optB88-vdW//r2SCAN+rVV10 predicts that (cyclopentadienyl)trimethoxohafnium adsorbed on a full inhibitor layer of butanethiol (bound by BuSH → C4H9S* + ½ H2; 6.1 per nm²), less one molecule per cell, on bare W(110) surface (cell footprint 1.48 nm²) (remark: not checked against measurements; the reference layer relaxed to a lower form) has an E_ads of the molecule (negative = bound) of -0.96 eV.
optB88-vdW//r2SCAN+rVV10 predicts that MoCl5 adsorbed on a full inhibitor layer of (dimethylamino)trimethylsilane (bound by SiMe3(NMe2) + F* → C2H6N* + SiC3H9F; 2.5 per nm²), less one molecule per cell, on F-terminated amorphous HfO2 (6.7 F nm⁻²) (cell footprint 1.19 nm²) (remark: not checked against measurements; one patch of a glass that a learned potential made; the slab has a lower form) has an E_ads of the molecule (negative = bound) of -1.54 eV.
optB88-vdW//r2SCAN+rVV10 gives Mo(CO)6 adsorbed on a full inhibitor layer of octylphosphonic acid (bound by OctPO3H2 → PC8H18O3* + ½ H2; 5.0 per nm²) on clean (100) surface of TiN (cell footprint 1.78 nm²) (remark: not checked against measurements) an E_ads of the molecule (negative = bound) of -0.57 eV.
rev-vdW-DF2//r2SCAN+rVV10 gives dicarbonyl(methylcyclopentadienyl)(nitrosyl)molybdenum adsorbed on a full inhibitor layer of bis(dimethylamino)dimethylsilane (bound by SiMe2(NMe2)2 + H* → SiC4H12N* + C2H7N; 2.1 per nm²), less one molecule per cell, on amorphous SiO2 surface with an OH density of 4.1 nm⁻² (cell footprint 1.45 nm²) (remark: not checked against measurements; one patch of a glass that a learned potential made; the reference layer relaxed to a lower form; the slab has a lower form) an E_ads of the molecule (negative = bound) of -0.66 eV.
r2SCAN+rVV10 predicts that tricarbonyl(trimethylenemethane)ruthenium adsorbed on a full inhibitor layer of (dimethylamino)trimethylsilane (bound by SiMe3(NMe2) → SiC3H9* + C2H6N*; 1.1 per nm²), less one molecule per cell, on ruthenium (0001) surface with an ordered (2×2) oxygen adlayer in hcp hollows at 1/4 monolayer coverage (cell footprint 1.76 nm²) (remark: not checked against measurements) has an E_ads of the molecule (negative = bound) of -3.03 eV.
r2SCAN+rVV10 predicts that (1-ethyl-1,4-cyclohexadiene)(ethylbenzene)ruthenium adsorbed on a full inhibitor layer of 3-hexyne (bound by hexyne → C6H9* + ½ H2; 2.7 per nm²), less one molecule per cell, on bare Cu(111) surface (cell footprint 1.48 nm²) (remark: not checked against measurements) has an E_ads of the molecule (negative = bound) of -1.09 eV.
optB88-vdW//r2SCAN+rVV10 gives bis(ethylcyclopentadienyl)ruthenium adsorbed on a full inhibitor layer of butylphosphonic acid (bound by BuPO3H2 + OH* → PC4H10O3* + H2O; 3.4 per nm²) on amorphous MoO3 with 4.1 OH per nm² (a model of molybdenum's native oxide) (1.46 nm² cell) (remark: not checked against measurements; one patch of a glass that a learned potential made) an E_ads of the molecule (negative = bound) of -1.06 eV.